Computed values

ZnSiN2 in P3m1, +0.75% biaxial strain in the (0001) plane; vdW-DF-cx (remark: without LO-TO splitting); highest phonon wavenumber at q = 0 (without LO–TO splitting) 987 cm-1